DFT results

We ran r2SCAN on triclinic gadolinium yttrium oxide (Gd$_3$Y$_5$O$_{12}$) (P1) and found that its highest longitudinal piezoelectric charge constant is 0.1 pC/N, its maximum longitudinal piezoelectric constant e$_{33}$ is 0.03 C/m2, its highest e$_{31}$,f of a substrate-clamped film is 0.01 C/m2, its hydrostatic piezoelectric charge coefficient is 0.2 pC/N and its maximum shear-mode piezoelectric charge coefficient is 0.2 pC/N.

We ran r²SCAN+rVV10 on monoclinic gadolinium aluminum oxide (Gd$_4$Al$_4$O$_{11}$) (Pm) and found that its highest longitudinal piezoelectric charge constant is 1.43 pC/N, its maximum longitudinal piezoelectric constant e$_{33}$ is 0.37 C/m2, its highest e$_{31}$,f of a substrate-clamped film is 0.55 C/m2, its hydrostatic piezoelectric charge coefficient is 1.3 pC/N and its maximum shear-mode piezoelectric charge coefficient is 3.5 pC/N.

When Zn3Mn9O16 (P-4m2) is calculated with r2SCAN, the highest longitudinal piezoelectric charge constant is 0.5 pC/N, the maximum longitudinal piezoelectric constant e$_{33}$ is 0.06 C/m2, the highest e$_{31}$,f of a substrate-clamped film is 0.07 C/m2, the hydrostatic piezoelectric charge coefficient is 0.0 pC/N and the maximum shear-mode piezoelectric charge coefficient is 1.1 pC/N.

We ran r²SCAN+U+rVV10 on brownmillerite Sr$_2$Fe$_2$O$_5$ (Ima2) and found that its highest longitudinal piezoelectric charge constant is 4.51 pC/N, its maximum longitudinal piezoelectric constant e$_{33}$ is 0.54 C/m2, its highest e$_{31}$,f of a substrate-clamped film is 0.76 C/m2, its hydrostatic piezoelectric charge coefficient is 0.7 pC/N, its minimum principal strain per unit electric field along the polar axis is -3.8 pC/N and its maximum shear-mode piezoelectric charge coefficient is 9.0 pC/N.

We ran r2SCAN on tetragonal magnesium manganese telluride (Mg$_3$MnTe$_4$) (P-4m2) and found that its highest longitudinal piezoelectric charge constant is 3.1 pC/N, its maximum longitudinal piezoelectric constant e$_{33}$ is 0.12 C/m2, its highest e$_{31}$,f of a substrate-clamped film is 0.11 C/m2, its hydrostatic piezoelectric charge coefficient is 0.0 pC/N and its maximum shear-mode piezoelectric charge coefficient is 5.68 pC/N.

We ran r²SCAN+U on NaCaMgFeSi4O12 (C2) and found that its highest longitudinal piezoelectric charge constant is 2.6 pC/N, its maximum longitudinal piezoelectric constant e$_{33}$ is 0.39 C/m2, its highest e$_{31}$,f of a substrate-clamped film is 0.27 C/m2, its hydrostatic piezoelectric charge coefficient is 1.8 pC/N, its minimum principal strain per unit electric field along the polar axis is -0.5 pC/N and its maximum shear-mode piezoelectric charge coefficient is 4.66 pC/N.